Calculated properties

With r2SCAN, we obtain for LiNbO3-type FeInO3 a formation energy of -1.72 eV atom⁻¹. With r2SCAN, we obtain for hexagonal ZrTaN2 (P63/mmc) a formation energy of -1.50 eV atom⁻¹. Calculations on Cs2BaCl4 (I-42d) with r2SCAN+rVV10 yield a formation energy of -2.60 eV atom⁻¹. With r2SCAN, we obtain for monoclinic Ta3VRe2Al2 (C2) a formation energy of -0.34 eV atom⁻¹.